First-principles data

HSE06 hybrid DFT run on (11-20)-oriented GaAlNP surface (P3m1), film 7.1 angstroms in thickness finished: theoretical smallest direct gap = 1.945 eV
DFT-LDA run on (100)-oriented ZrTiN surface (Pmn21), film 7.9 angstroms in thickness finished: surface energy = 2.72 J/m²
PET-MAD-S 1.6+D3(BJ) (machine-learned potential) run on Ga3TeSe2 (Cm) finished: volume = 26.4 Å³ per atom
revPBE run on In3AsSb2 (Cm), Se substitutional on As, 1 of 5 replaced finished: theoretical gap between filled and empty levels = 0.000 eV
rev-vdW-DF2 run on GeBiSbTe4 (P2/m) finished: lattice constant a = 7.499 Å, lattice constant b = 4.324 Å, lattice constant c = 13.98 Å, density = 6.804 g/cm³, mean distance to the nearest neighbour = 3.016 Å, β of the conventional cell = 100.2 °
GGA-PBEsol run on (10-10)-oriented InGa5N6 surface (P31m), film 9.7 angstroms in thickness finished: mean distance to the nearest neighbour = 1.913 Å, distance between the film's outermost nuclei = 8.527 Å, shortest distance between two atoms = 1.831 Å
r2SCAN meta-GGA run on (10-10)-oriented W2Mo surface (P-3m1), film 15.4 angstroms in thickness finished: density of states within about 0.2 eV of the Fermi level = 0.544 states/eV per atom
GGA-PBE run on SrZrGaSb (Amm2) finished: density of states within about 0.2 eV of the Fermi level = 0.652 states/eV per atom, mean Fermi velocity = 3.425 10⁵ m/s
r2SCAN meta-GGA run on GaBN2 (P3m1), Pb substitutional on Ga (site 1 of 3), 1 of 12 replaced finished: lattice constant a = 2.901 Å, lattice constant c = 14.60 Å, mean distance from the doped site to its 4 nearest neighbours = 2.156 Å, change in volume per atom = 2.660 %
MACE-MPA-0 (machine-learned potential) run on BiSi2TaO8 (I-4m2) finished: volume = 11.9 Å³ per atom
GGA-PBEsol run on fluorite-type CoSi2 (Fm-3m) finished: density of states within about 0.2 eV of the Fermi level = 0.336 states/eV per atom, mean Fermi velocity = 7.626 10⁵ m/s
r2SCAN meta-GGA run on rock-salt InN (Fm-3m) finished: shear modulus (Hill average) = 108.9 GPa, Young's modulus (Hill average) = 273.3 GPa, elastic constant C11 = 291.7 GPa, elastic constant C12 = 132.7 GPa, elastic constant C44 = 134.4 GPa, Poisson's ratio (Hill average) = 0.255